Calculated properties

- bare Au(111), ordered monolayer of the phosphonic acid C6H7O3P (R-PO(OH)2 → RPO3* + H2, R = phenyl), 3.43 molecules per nm², 1 per cell: rev-vdW-DF2 (remark: this kind of calculation missed its lab check; such tilts were far too large; without the herringbone reconstruction) chain tilt angle from the surface normal 2 degrees